Within DFT-PBEsol, the (100) Sr2HfZrO6 surface [I4/m] (film thickness 5.7 Å) is found to have a surface energy per unit area of 1.10 J/m^2. the (110) Cs3K2Cl5 surface [P4/mmm] (film thickness 11.5 Å) was studied in DFT-PBE, where its surface energy per unit area equals 0.13 J/m^2. Within PW91, the (10-11) surface of Li2HfN2 [P-3m1] (7.5 Å film) is found to have a surface energy per unit area of 2.04 J/m^2. Within PET-OMAD-S (machine-learned potential), the (11-20) surface of ZrSiC2 [P3m1] (6.6 Å film) is found to have a surface energy per unit area of 1.27 J/m^2. The (10-10) surface of TaW2N3 [P-62m] (8.6 Å film) was studied in DFT-PBE (remark: doubtful: it includes the strain energy of another functional's geometry), where its surface energy per unit area equals 1.91 J/m^2. Within DFT-PBE, the (110) NaLiGaH2 surface [I4mm] (film thickness 6.4 Å) is found to have a surface energy per unit area of 0.17 J/m^2. Within PET-OMat-S+D3(BJ) (machine-learned potential), the (100) LaZnSbO surface [P4/nmm] (film thickness 6.3 Å) is found to have a surface energy per unit area of 0.94 J/m^2. The (100) surface of SnSiO4 [I-4] (10.5 Å film) was studied in PBE+D3(BJ) (remark: doubtful: it includes the strain energy of another functional's geometry), where its surface energy per unit area equals 0.75 J/m^2. the (100) Rb2SiBrI5 surface [I4mm] (film thickness 11.8 Å) was studied in DFT-PBEsol, where its surface energy per unit area equals 0.09 J/m^2. Within DFT-PBEsol, the (100) surface of Zn5S2Se2Te [Imm2] (6.0 Å film) is found to have a surface energy per unit area of 0.44 J/m^2. Within WC, the (110) surface of B2 CoFe [Pm-3m] (8.0 Å film) (remark: doubtful: it includes the strain energy of another functional's geometry) is found to have a surface energy per unit area of 2.84 J/m^2. The (110) facet of hafnon (hafnium silicate) (film thickness 4.7 Å) was studied in DFT-PBE (remark: doubtful: it includes the strain energy of another functional's geometry), where its surface energy per unit area equals 1.20 J/m^2.